Simulation summary

We ran r²SCAN on orthorhombic La2Zn2Al4SiGe (Amm2, No. 38) and found that its mean bond length at the Ge site for 5-fold coordination is 2.640 Å.